compound, symmetry, system, theory, remark, result
tetragonal PdTiZr, "P4/nmm, tetragonal", ε_biax = +1.6% in the (001) plane, MACE-MPA-0 (machine-learned potential), without LO-TO splitting, highest optical phonon frequency at Γ 261 cm-1
tetragonal ClLuO4Sb2, "P4/mmm, tetragonal", -, DFT (r2SCAN), -, electron band mass 0.28 mₑ
monoclinic Br2Cl4Cs2Sn, "C2/m, monoclinic", -, DFT (r2SCAN), -, cell volume per atom 33.5 Å^3/atom
AuCu6Ge, P-6m2, -, DFT (r2SCAN), -, mean density of states in a window of roughly ±0.2 eV centred on EF 0.315 states/eV per atom
tetragonal Ba3S6Sc2, "I4/mmm, tetragonal", in the unit cell of Ba3Lu2S6, DFT (PBEsol), doubtful, "average high-frequency dielectric constant 5.815; n_avg (long-wavelength limit, mean over directions) 2.411"
In2SiGeO6, P31m, -, MACE-MPA-0 (machine-learned potential), -, polycrystalline shear wave velocity 3.109 km s⁻¹; elastic Debye temperature θD 421.3 K
rhombohedral CdSeTe4Zn4, "R3m, rhombohedral", -, PET-MAD-S 1.6 (machine-learned potential), -, C44 19.33 GPa; VRH Poisson's ratio 0.293; longitudinal wave speed cL in a polycrystal 3.678 km s⁻¹; polycrystalline shear wave velocity 1.989 km s⁻¹; elastic Debye temperature θD 216.2 K
GaPbIO6, P312, -0.5% biaxial strain in the (0001) plane, DD-r2SCANH, -, theoretical band-gap energy 4.12 eV
tetragonal magnesium boronitride, "P4/mmm, tetragonal", uniaxial strain ∥ [001]: +2%, DFT (PBEsol), -, theoretical band-gap energy 0.34 eV
BaSrAu, P2/m, -, hybrid DFT (HSE06), -, theoretical band-gap energy 0.00 eV
In2SnPb, I-4m2, +1% uniaxial strain along [010], DFT (PBEsol), -, cell volume per atom 27.2 Å^3/atom
triclinic Cl2I4SnZr, "P-1, triclinic", -, CAM-B3LYP, -, polycrystalline shear wave velocity 1.370 km s⁻¹; elastic Debye temperature θD 131.3 K